Computed values

| crystal | system | theory | remark | result |
|---|---|---|---|---|
| amorphous SiO2 with 4.1×10¹⁴ OH/cm² | reaction O-H* + Ru(cymene)(chd) → O-Ru(cymene)(chd·H)* (Ru(cymene)(chd) = (1,3-cyclohexadiene)(p-cymene)ruthenium) at a full inhibitor layer of bis(dimethylamino)dimethylsilane (bound by SiMe2(NMe2)2 + H* → SiC4H12N* + C2H7N; 2.1 per nm²), less one molecule per cell,, slab cell with a surface area of 1.45 nm² | r²SCAN+rVV10 | one patch of a glass that a learned potential made; the reference layer relaxed to a lower form; the slab has a lower form | r‡(H–C) for the reacting atoms 1.36 Å; r‡(Ru–O) for the reacting atoms 3.38 Å; r‡(O–H) for the reacting atoms 1.44 Å; r‡(Ru–C) for the reacting atoms 2.29 Å |
| deposition of MoSi2(s) from MoCl5(g) and 13/2 SiH2I2(g), releasing 5/4 SiCl4(g), 13/4 SiI4(g) and 13/2 H2(g) | - | r²SCAN+rVV10//rev-vdW-DF2 | this method missed its lab check, putting depositions too far uphill | ΔE_rxn (electronic) -5.05 eV; Gibbs free energy change at 200 °C for gaseous reactants and products each at 1 bar -6.17 eV; Gibbs free energy change at 300 °C for gaseous reactants and products each at 1 bar -6.37 eV; Gibbs free energy change at 400 °C for gaseous reactants and products each at 1 bar -6.57 eV |
| bixbyite In2O3 | arsenic diffusing interstitially, path: the lowest for long-range travel, charge +3 | r2SCAN meta-GGA | a rival form or path lies close; it may have changed its form; not checked against measurements | minimum hopping barrier among orientations at ε_biaxial = -2% in the (001) plane 1.719 eV; minimum hopping barrier among orientations at ε_biaxial = +2% in the (001) plane 1.608 eV |
| the hcp Ru(0001) / D023 Al3Zr(114) junction | listed from the bottom up, matched at 28:3 surface cells, strained by up to 1.1%, each crystal's close-packed rows turned from the last one's by 13° | r2SCAN meta-GGA | an idealized interface | σ_Bader(Ru, bottom) -8.9 e/nm²; net Bader charge per unit area of the upper Al3Zr 8.9 e/nm² |
| low-density a-InGaZnO4 (ρ = 5.24 g/cm³) | O atom (of a hydroxyl; neighbours Ga at 2.02 Å (which has 5 O), In at 2.06 Å (5 O); H at 0.981 Å; 0.98 Å from the defect) at interstitial H (charge +1; as a hydroxyl; nearest metals Ga at 2.5 Å, Ga at 2.6 Å, Zn at 2.6 Å, In at 2.7 Å and Ga at 2.9 Å) | r²SCAN ΔSCF | a learned potential made the glass; without the cell's charged background, about 0.2 eV higher per unit of positive charge | core-electron binding energy shift ΔCEBE of O 1s from the O mean in the defect-free film 0.95 eV |
| the aqueous reaction H2O + SiH(GeH3)(SiH3)2 → SiH(OH)(SiH3)2 + GeH4 | undissociated molecules at 1 mol/L in pure water, no explicit solvent | PBE0-D3(BJ)/SMD//B3LYP-D4 | checked against only a few measurements | change in Gibbs energy on reaction at 25 °C -28.9 kJ/mol |
| gas-phase reaction HfCpCl3 + SiH(OSiH3)3 → Hf(Si(OSiH3)3)Cl3 + CpH | second reactant: a molecular model of a hydride; surface modeled: silica | transition-state theory with Eckart tunneling on PW6B95-D3(BJ)//ωB97X-D3(BJ) | not checked against measurements; another of the model's groups binds in the highest saddle, which may lie too low | decadic logarithm of the reaction rate constant in cm³ per molecule per second at 100 °C in the high-pressure limit -47.8; decadic logarithm of the reaction rate constant in cm³ per molecule per second at 200 °C in the high-pressure limit -41.3; decadic logarithm of the reaction rate constant in cm³ per molecule per second at 300 °C in the high-pressure limit -37.0; decadic logarithm of the reaction rate constant in cm³ per molecule per second at 400 °C in the high-pressure limit -33.9 |
| c-Si | C_Si–Cr_i pair, charge 0, spin 2, about Cs symmetry, nucleus: Si with 4 Si at 2.31 to 2.39 Å and 1 Cr at 2.57 Å, 2.57 Å from the atom with the most spin | PBEsol on HSE06 geometries | - | spin-up minus spin-down electron count in the atom's Voronoi cell 0.043 electrons |